{"formula": "S3SbSm", "sg": "Pnma", "xc": "HSE06+D3", "remark": "4f levels left out", "calculated least direct gap [eV]": 1.60}
{"formula": "Co2Cu3O6Rh", "sg": "C2/m", "xc": "r2SCAN+U with the gap of HSE06, with independent particles", "film's extinction coefficient k at 248 nm": 1.04, "film's refractive index n at 248 nm": 3.06}
{"formula": "cubic NiP2", "sg": "Pa-3", "xc": "r2SCAN meta-GGA", "shear modulus [GPa]": 120, "Young's modulus [GPa]": 287}
{"formula": "CrO2", "sg": "Pbcn", "xc": "r2SCAN meta-GGA", "density [g/cm³]": 5.00, "energy above competing phases [meV/atom]": 36, "cohesive energy [eV/atom]": 5.21, "states at Fermi level [per eV per atom]": 0.22, "experiment": "CrO2 (P42/mnm): cohesive energy = 5.16 eV per atom; CrO2 (rutile, P42/mnm): density = 4.89 g/cm³ (X-ray density)"}